DFT results

We ran r²SCAN+D4 on MgCd2ZnTe4 (R3m) and found that its atomic volume is 33 A^3/atom.